Calculated properties

A Hf monovacancy in HfO₄Zr in Pc (N↑ − N↓ equivalent to 0 μB at q = -2 and 1 μB at q = -3, higher-lying local minimum at q = -3) was studied in DD-r2SCAN (remark: a lower electronic state was found; one charge is never the lowest (negative U); one vibration describes it poorly; from an extrapolated curve; such values missed their lab check), where its Huang–Rhys factor for lattice relaxation after the charge-state change -2 → -3, evaluated in charge state -3 equals 92. Within HSE06, interstitial H complexed with an O monovacancy in α-quartz O₂Si in P3₂21 (N↑ − N↓ equivalent to 1 μB at q = 0 and 0 μB at q = -1, higher-lying local minimum at q = 0) (remark: one charge is never the lowest (negative U); one vibration describes it poorly; such values missed their lab check) is found to have a Huang–Rhys factor for lattice relaxation after the charge-state change -1 → 0, evaluated in charge state 0 of 63, an effective vibrational quantum ħΩ at charge 0 along the generalized coordinate Q between charge states 0 and -1 of 31 meV, a Huang–Rhys factor for lattice relaxation after the charge-state change 0 → -1, evaluated in charge state -1 of 62, an effective vibrational quantum ħΩ at charge -1 along the generalized coordinate Q between charge states 0 and -1 of 39 meV and a 0 K emission peak width (FWHM) for capture of a VBM hole by the -1 charge state of 0.54 eV. Within r2SCAN, a Mg substitutional on Ga complexed with a Be substitutional on Ga in wurtzite GaN in P6₃mc (μ_tot(q = 0) = 0 μB, μ_tot(q = -1) = 1 μB) (remark: one charge is never the lowest (negative U); the spin is unsure; one vibration describes it poorly; one charge would lose its carrier to a band; from an extrapolated curve; such values missed their lab check) is found to have a Huang–Rhys factor for lattice relaxation after the charge-state change -1 → 0, evaluated in charge state 0 of 3.5 and a Huang–Rhys factor for lattice relaxation after the charge-state change 0 → -1, evaluated in charge state -1 of 64.